{"formula": "PtCu₃", "sg": "Pm3̄m, #221", "case": "(1 1 0) surface", "xc": "r2SCAN", "electron work function [eV]": 4.71}
{"formula": "Ba₅SiI₄", "sg": "I4/m, #87", "case": "(0 0 1) surface", "xc": "r2SCAN", "electron work function [eV]": 1.72}